1. Si(110) with adsorbed H covering the rest of the surface, band of the Si-H stretch of SiH3 bonded to Si (2 modes per cell) at the reacting site after the step Si2H6(g) → Si2H5* + H* (at two bonded surface atoms (bare Si and bare Si)), lateral cell size 1.3 nm²: rev-vdW-DF2 (remark: the product may have lower forms) harmonic vibrational frequency (intensity-weighted average) 2137 cm^-1
2. alpha-alumina (#167), carbon incorporated on the aluminum sublattice, charge 0, C3 symmetry, local vibrational mode: the only one, 2-fold degenerate: PBEsol at r2SCAN's lattice (remark: its lab check passed, but had no case like this) harmonic vibrational frequency 1074 cm^-1
3. (101) surface of α-cristobalite SiO2 with 4.9 Q³ silanols/nm², band of the O-H stretch of OH bonded to Si (2 modes per cell) at the reacting site before the step O-H* + Mo(NtBu)2(NMe2)2 → O-Mo(NtBu)2(NMe2)* + HNMe2, lateral cell size 1.6 nm²: DFT (PBEsol) (remark: such values missed their lab check in r2SCAN+rVV10) harmonic vibrational frequency (intensity-weighted average) 3587 cm^-1
4. 4H-silicon carbide, nitrogen incorporated on the carbon sublattice adjacent to an oxygen interstitial, 4H polytype, charge +1, Cs symmetry, local vibrational mode: the highest of 2, an asymmetric C-O-Si stretch: DFT (r2SCAN) harmonic vibrational frequency 1258 cm^-1, harmonic frequency ω with the defect oxygen atom labeled as ¹⁸O instead of ¹⁶O 1210 cm^-1, harmonic LVM frequency ω with ¹³C instead of ¹²C at one C neighbor 1.42 Å from the defect O atom 1247 cm^-1
5. β-phase Si3N4 (0001) surface with areal densities of 6.0 NH2/nm² and 6.0 NH/nm², band of the antisymmetric deformation of CH3 bonded to C (2 modes per cell) at the reacting site after the step N-H* + Si(nPr)Cl3 → N-Si(nPr)Cl2* + HCl, lateral cell size 1.5 nm²: rev-vdW-DF2 (remark: such values missed their lab check in r2SCAN+rVV10; the product may have lower forms) harmonic vibrational frequency (intensity-weighted average) 1441 cm^-1
6. hydroxylated monoclinic HfO2(-111), with 2.3 terminal OH and 2.3 bridging OH per nm², gain peak (mostly the antisymmetric C-H stretch of CH3 bonded to Si) in the infrared difference spectrum (after less before, reacting groups only, field normal to the surface, 20 cm-1 line width) of the step O-H* + SiMe2(NMe2)2 → O-SiMe2(NMe2)* + HNMe2, 1.3 nm² cell: r2SCAN+rVV10 (remark: such values missed their lab check in r2SCAN+rVV10; the product may have lower forms) harmonic frequency 3086 cm^-1